First-principles data

LaNi9In2 [P4/mbm, no. 127], (100)-oriented surface, 8.2 Å thin film by AM05 => density of states within about 0.2 eV of the Fermi energy 1.406 states/eV per atom, spin polarization near the Fermi level -34.51 %, maximum spin magnetic moment on a single atom 0.261 Bohr magnetons
Ti3Ir2Pd [P4/mmm] by LDA => density of states within about 0.2 eV of the Fermi energy 1.147 states/eV per atom
HfBiTe [R-3m, no. 166], free-standing 2D crystal, layer count 4 by mBEEF => density of states within about 0.2 eV of the Fermi energy 0.449 states/eV per atom
Sc4AgZn2Al [R-3m, no. 166], (10-10)-oriented surface, 5.5 Å thin film by PBEsol => density of states within about 0.2 eV of the Fermi energy 1.032 states/eV per atom